Computed values

GaAl2PAs2 in I-4m2 by DFT-PBEsol => elastic stiffness c13 56.77 GPa, elastic stiffness c33 113.8 GPa, elastic stiffness c44 55.02 GPa, Poisson's ratio (Voigt–Reuss–Hill average) 0.264, empirically estimated Vickers hardness 6.468 GPa, polycrystalline longitudinal elastic wave velocity vl 5.899 km/s
GaAlP2 in R3m by DFT-PBEsol => elastic stiffness c13 34.31 GPa, elastic stiffness c33 183.0 GPa, elastic stiffness c44 39.05 GPa, Poisson's ratio (Voigt–Reuss–Hill average) 0.250, empirically estimated Vickers hardness 7.073 GPa, polycrystalline longitudinal elastic wave velocity vl 6.622 km/s
tetragonal Ag2AuIn in P4/mmm, #123 by DFT-PBEsol => elastic stiffness c13 95.83 GPa, elastic stiffness c33 134.8 GPa, elastic stiffness c44 34.13 GPa, Poisson's ratio (Voigt–Reuss–Hill average) 0.399
SrYNO in P4/mmm by DFT-PBEsol => elastic stiffness c13 58.67 GPa, elastic stiffness c33 221.8 GPa, elastic stiffness c44 81.64 GPa, Poisson's ratio (Voigt–Reuss–Hill average) 0.215, polycrystalline longitudinal elastic wave velocity vl 6.711 km/s, vt (polycrystal) 4.043 km/s
tetragonal Hf2CrIn in P4/mmm, #123 by DFT-HSE06 => elastic stiffness c13 92.43 GPa, elastic stiffness c33 168.0 GPa, elastic stiffness c44 32.39 GPa, Poisson's ratio (Voigt–Reuss–Hill average) 0.343, polycrystalline longitudinal elastic wave velocity vl 4.027 km/s, vt (polycrystal) 1.969 km/s
trigonal ordered ScIn0.5Ga0.5O3 in P-3m1, #164 by DFT-PBEsol => elastic stiffness c13 85.60 GPa, elastic stiffness c33 265.6 GPa, elastic stiffness c44 64.09 GPa, Poisson's ratio (Voigt–Reuss–Hill average) 0.377, polycrystalline longitudinal elastic wave velocity vl 6.702 km/s, vt (polycrystal) 2.975 km/s
tetragonal ordered BaEuIn0.5Ga1.5Al2 in I4mm, #107 by DFT-PBEsol => elastic stiffness c13 25.60 GPa, elastic stiffness c33 43.45 GPa, elastic stiffness c44 20.65 GPa, maximum local spin moment 6.847 μB, Poisson's ratio (Voigt–Reuss–Hill average) 0.229, polycrystalline longitudinal elastic wave velocity vl 3.496 km/s
trigonal ScYN2 in P-3m1, #164 by DFT-r2SCAN => elastic stiffness c13 88.88 GPa, elastic stiffness c33 389.7 GPa, elastic stiffness c44 139.4 GPa, Poisson's ratio (Voigt–Reuss–Hill average) 0.201, polycrystalline longitudinal elastic wave velocity vl 8.518 km/s, vt (polycrystal) 5.211 km/s
Zr3Pd4Sb4 in I-42m by DFT-PBEsol => elastic stiffness c13 89.10 GPa, elastic stiffness c33 164.0 GPa, elastic stiffness c44 50.92 GPa, Poisson's ratio (Voigt–Reuss–Hill average) 0.323, polycrystalline longitudinal elastic wave velocity vl 4.695 km/s, vt (polycrystal) 2.402 km/s
trigonal SrCa2Te3 in P-3m1, #164 by DFT-PBEsol => elastic stiffness c13 27.36 GPa, elastic stiffness c33 62.32 GPa, elastic stiffness c44 31.98 GPa, Poisson's ratio (Voigt–Reuss–Hill average) 0.243, polycrystalline longitudinal elastic wave velocity vl 3.908 km/s, vt (polycrystal) 2.278 km/s
Ti2Mn2Ru in R-3m by DFT-PBEsol => elastic stiffness c13 154.8 GPa, elastic stiffness c33 371.3 GPa, elastic stiffness c44 55.33 GPa, maximum local spin moment 0.481 μB, Poisson's ratio (Voigt–Reuss–Hill average) 0.378, polycrystalline longitudinal elastic wave velocity vl 5.930 km/s
tetragonal Ti2InZn in P4/mmm, #123 by DFT-PBEsol => elastic stiffness c13 89.91 GPa, elastic stiffness c33 165.8 GPa, elastic stiffness c44 89.53 GPa, ħω_p (directional average) 3.577 eV, intraband plasma energy for polarisation parallel to the basal plane 4.012 eV, c-axis Drude plasma frequency 2.488 eV